{"formula": "polar orthorhombic (Pca21) Hf0.5Zr0.5O2 with Tb on 18.8% of the cation sites and compensating vacancies on 4.69% of the O sites", "case": "stress-free, one quasi-random Hf13Zr13Tb6O61 cell", "xc": "DFT-r2SCAN", "remark": "not checked against measurements; the polar phase is strongly distorted; a more distorted form of the stress-free polar phase is lower", "tr(ε∞)/3": 4.67}
{"formula": "amorphous GaZnO_x (Ga/Zn = 5/1)", "case": "Ga atom (bonded to 4 O; 3.88 Å from the defect) at interstitial H (charge -1; as a hydroxyl; nearest metals Ga at 2.3 Å, Zn at 2.4 Å, Ga at 2.6 Å, Ga at 3.1 Å and Zn at 3.2 Å)", "xc": "LAK on r²SCAN geometries", "remark": "such values missed their lab check; a learned potential made the glass; metals trap two of the electrons", "⁷¹Ga QCC (C_Q) [MHz]": 16.1}
{"formula": "6-atom Mn nanocluster on the CH₃-capped Si(111) surface, one CH₃ per top Si atom", "case": "most stable configuration found, no reaction with the surface", "xc": "rev-vdW-DF2", "remark": "the same calculation in r2SCAN+rVV10 missed its lab check; may include a change of the surface itself; rests on an intact structure that is metastable against reacting with the surface; its magnetic state differs between methods", "Eb = (E_slab + n E_atom − E_cluster/slab)/n [eV]": 1.54, "dissociation energy into adsorbed 3-atom and 3-atom clusters [eV]": 4.59}
{"formula": "beta-gallium oxide", "case": "iron on the gallium site adjacent to carbon on the oxygen site, charge +3, spin 2, on the Ga site with 6 O at a mean 2.00 Å and the O site with 3 Ga at a mean 1.87 Å, about Cs symmetry, nucleus: Ga with 4 O at 1.79 to 1.92 Å, 2.8 Å from the atom with the most spin, mean of 2 alike", "xc": "DD-PBE0 on HSE06 geometries", "⁶⁹Ga quadrupolar coupling constant CQ [MHz]": 35.8, "local spin population from Voronoi analysis [electrons]": 0.000}
{"formula": "dissociation of adsorbed CH₃CH(CH₃)OH to adsorbed CH₃CH(CH₃)O and H on Ru(0001) with 2.5 preadsorbed acetylacetonate ligands per nm²", "case": "1.59 nm² cell, acac: acetylacetonate", "xc": "optB88-vdW//rev-vdW-DF2", "remark": "the same calculation in rev-vdW-DF2 missed its lab check on clean surfaces' barriers; the barrier may be too high, as the path starts above the reactants' lowest state; the clean surface's cell may differ in width", "change in transition-state energy from the clean surface, with both energies relative to the gas [eV]": 0.00}
{"formula": "α-Al2O3", "sg": "R-3c", "case": "interstitial Pt, net spin 0 μB at charge 0 and 1 μB at charge -1, in a metastable form at charge 0", "xc": "HISS", "remark": "one charge is never the lowest (negative U); one vibration describes it poorly; from an extrapolated curve; such barriers missed their lab check, and real ones can be far lower", "height of the crossing point above the initial-state minimum in the configuration coordinate diagram, electron capture at q = 0 [eV]": 0.05, "Eb (Marcus), electron capture, q = 0 [eV]": 0.00}
{"formula": "clean Pd(111) single-crystal surface", "case": "ordered monolayer of the thiol C4H10S (R-SH → RS* + ½ H2, R = butyl), 3.81 molecules/nm², 1 per cell", "xc": "rev-vdW-DF2", "remark": "this kind of calculation missed its lab check; r2SCAN+rVV10's magnetism here may be an artefact; such tilts were far too large", "θ_tilt of the chains (vs surface normal) [°]": 53}
{"formula": "Zn on Sn's site beside a vacancy of S in free-standing monolayer 1T-SnS2", "xc": "dielectric-dependent range-separated hybrid r²SCAN", "remark": "one charge is never the lowest in HSE06 (negative U); such values missed their lab check", "ε(+1/0) − Ev [eV]": 0.88, "Ec − ε(+1/0) [eV]": 2.70, "ε(+1/0) vs. vacuum [eV]": -7.14}
{"formula": "MoP (molybdenum phosphide)", "sg": "P6̄m2", "case": "free-standing 1.13 nm thick (11-20) film, 7 atomic layers thick, top surface covered by an ordered nitrogen overlayer at 5.6 atoms nm⁻²", "xc": "DFT-r2SCAN", "remark": "magnetic here, unlike the bulk, perhaps spuriously", "relaxed d_1,2 (top layer = 1) [Å]": 1.693, "relaxed d_2,3 (top layer = 1) [Å]": 1.648, "relaxed d_3,4 (top layer = 1) [Å]": 1.616}
{"formula": "amorphous In-Ga-Zn oxide (In:Ga:Zn = 1:3:6)", "case": "O atom (bonded to 1 In and 3 Zn; 3.05 Å from the defect) at an O vacancy holding two H (charge 0; as two H on metals; the missing O was bonded to 4 Zn; nearest metals Zn at 1.8 Å, Zn at 2.1 Å, Zn at 2.4 Å, Zn at 2.8 Å and Ga at 3.4 Å)", "xc": "DFT-r2SCAN", "remark": "not checked against measurements; a learned potential made the glass; with the core hole its sign may differ", "initial-state ΔBE(O 1s) vs. the O mean in the defect-free film [eV]": 0.34, "defect-induced initial-state shift in the O 1s binding energy of the same atom [eV]": 0.10}
{"formula": "protolytic elimination of HCl from TiCl₂F₂ + HF to form TiClF₃ in the gas phase", "xc": "PW6B95-D3(BJ)//ωB97X-D3(BJ)", "remark": "the same calculation in ωB97M-V missed its lab check on activation energies", "enthalpy barrier at 298 K with respect to the free reactants on the singlet potential energy surface [kJ/mol]": 26.4}
{"formula": "RuTi", "sg": "Pm3̄m", "case": "zirconium on the ruthenium site, element-rich limits at μi = μi(pure element) or where a vacancy formation energy reaches zero, other compounds neglected", "xc": "PBEsol on r²SCAN geometries", "remark": "not checked against measurements; may not be converged with the cell's size", "solution energy of Zr under Ru-rich conditions, relative to bulk Zr [eV]": 2.60, "solution energy of Zr under Ti-rich conditions, relative to bulk Zr [eV]": 1.10}
{"formula": "gaseous P(OtBu)2", "case": "name: bis(tert-butoxo)phosphorus", "xc": "ωB97M-V//ωB97X-D3(BJ)", "remark": "not checked against measurements", "EA_ad [eV]": 0.64}
{"formula": "C dangling bond (backed by three C) with added H near the interface of SiO2 on diamond(111)", "case": "0.9 Å into the diamond from interface 1", "xc": "DFT-HSE06", "remark": "one site in one model; a lower structure may be missing; not checked against measurements", "energy released on binding a free H atom, with the defect in charge state 0 both before and after [eV]": 4.51, "binding energy (positive if bound) relative to a free H atom (Fermi level at the VBM of diamond) [eV]": 4.51, "binding energy (positive if bound) relative to a free H atom (Fermi level at mid-gap of diamond) [eV]": 4.51, "binding energy (positive if bound) relative to a free H atom (Fermi level at the CBM of diamond) [eV]": 2.41}
{"formula": "Nb₃B₄", "sg": "Immm", "case": "single-crystalline, (111) top surface, in-plane current with I ⟂ [11̄0], specularity parameter p = 0 at all surfaces", "xc": "r²SCAN + a Boltzmann size-effect model", "remark": "not checked against measurements; its bulk resistivity comes from a calculation that missed its lab check", "film resistivity ρ at t = 5 nm, T = 295 K [μΩ cm]": 22.5, "film resistivity ρ at t = 10 nm, T = 295 K [μΩ cm]": 17.1, "film resistivity ρ at t = 20 nm, T = 295 K [μΩ cm]": 14.1}
{"formula": "wurtzite aluminum nitride", "sg": "P6₃mc", "case": "zinc on the aluminum site adjacent to sulfur on the nitrogen site, charge +1, spin 1/2, about Cs symmetry, nucleus: Zn with 3 N at 1.91 to 2.14 Å and 1 S at 2.23 Å, part of the defect, 2.14 Å from the atom with the most spin", "xc": "r²SCAN on HSE06 geometries", "remark": "the sign means little, as η is near 1", "quadrupole coupling constant of ⁶⁷Zn [MHz]": -40.8}